With r²SCAN+rVV10, we obtain for TiCdAg₂S₄ (Pmn2₁, No. 31) a heat of formation of -0.77 eV per atom.
Calculations on PdSi2 (Fm-3m) with DFT-r2SCAN yield a heat of formation of -0.14 eV per atom.
With DFT-r2SCAN, we obtain for W₁₂Si₂₃Bi₄As (P4/nmm, No. 129) a heat of formation of -0.25 eV per atom.
Calculations on Ta2H3 (Fdd2) with DFT-r2SCAN yield a heat of formation of -0.09 eV per atom.
With DFT-r2SCAN, we obtain for D019 PtCo₃ a heat of formation of -0.12 eV per atom.
With DFT-r2SCAN, we obtain for LaP (Pm-3m) a heat of formation of -1.41 eV per atom. Experimentally, LaP (NaCl type, Fm-3m) has a formation enthalpy of -72.2 kcal/mol.
Calculations on Tl₄Si₂Te₅Se (P-1, No. 2) with r²SCAN+rVV10 yield a heat of formation of -0.31 eV per atom.
With DFT-r2SCAN, we obtain for BPO₃ (R3, No. 146) a heat of formation of -2.13 eV per atom.
Calculations on BaVO3 (P63/mmc) with DFT-r2SCAN yield a heat of formation of -2.98 eV per atom.
With r²SCAN+rVV10, we obtain for MgInSb (P4/nmm) a heat of formation of -0.21 eV per atom.
Calculations on scheelite VLuO₄ with r²SCAN+U yield a heat of formation of -3.16 eV per atom.
Calculations on Pb₁₃Ga₂Y₅ (I4/m, No. 87) (NM calculation) with DFT-r2SCAN yield a heat of formation of -0.37 eV per atom.
With DFT-HSE06, we obtain for BeAg₂GeS₄ (I-4, No. 82) a heat of formation of -0.54 eV per atom.
With DFT-r2SCAN, we obtain for In₃K₃Si₂₀ (Pm-3n, No. 223) a heat of formation of -0.05 eV per atom.
With DFT-r2SCAN, we obtain for V₄O₅ (I4/m, No. 87) a heat of formation of -2.50 eV per atom.
With DFT-r2SCAN, we obtain for TaTiCrO₆ (P312, No. 149) a heat of formation of -2.97 eV per atom.
With DFT-r2SCAN, we obtain for SnTlAs₂ (R-3m, No. 166) a heat of formation of 0.02 eV per atom.
With r²SCAN+rVV10, we obtain for HfGeSe₃ (Pnma, No. 62) a heat of formation of -1.01 eV per atom.
Calculations on KAs₉O₁₂F₆ (Pmmm, No. 47) with DFT-HSE06 yield a heat of formation of -1.54 eV per atom.
Calculations on HfSiO₄ (P6₄22, No. 181) with PBE0 yield a heat of formation of -3.14 eV per atom. As measured, HfSiO4 (hafnon (zircon structure), I41/amd) has a formation enthalpy of -2050.6 kJ/mol, or -3.5422 eV/atom (298 K, drop solution calorimetry).
Calculations on AlSe (P6₃/mmc, No. 194) with r²SCAN+rVV10 yield a heat of formation of -0.82 eV per atom.
Calculations on Sc₃LaTe₆ (Cmc2₁, No. 36) with DFT-HSE06 yield a heat of formation of -1.54 eV per atom.
Calculations on Ga₃Li₃Ge (P-4m2, No. 115) with DFT-r2SCAN yield a heat of formation of -0.32 eV per atom.
With DFT-r2SCAN, we obtain for Sn₄Pt₄HfLu₃ (I-42m, No. 121) a heat of formation of -1.11 eV per atom.
Calculations on B-V₂O₅ with r²SCAN+U yield a heat of formation of -2.25 eV per atom. Experimentally, V2O5 (Pmmn) has a formation enthalpy of -373 kcal/mol (298 K).
Calculations on WNb₃ (Immm, No. 71) with DFT-r2SCAN yield a heat of formation of -0.02 eV per atom.
With DFT-r2SCAN, we obtain for Mg₆LuKSe₄S₄ (P-3m1, No. 164) a heat of formation of -1.68 eV per atom.
Calculations on Mg11HgAs8 (C2) with r²SCAN+rVV10 yield a heat of formation of -0.69 eV per atom.
With DFT-r2SCAN, we obtain for WMgYLiN₄ (P2₁/c, No. 14) a heat of formation of -1.18 eV per atom.
Calculations on RbMn4O8 (Cm) with DFT-r2SCAN yield a heat of formation of -2.08 eV per atom.
Calculations on AlSiS3 (C2/m) with r²SCAN+rVV10 yield a heat of formation of -0.93 eV per atom.
With r²SCAN+U, we obtain for VLi₂O₃ (Cc, No. 9) a heat of formation of -2.45 eV per atom.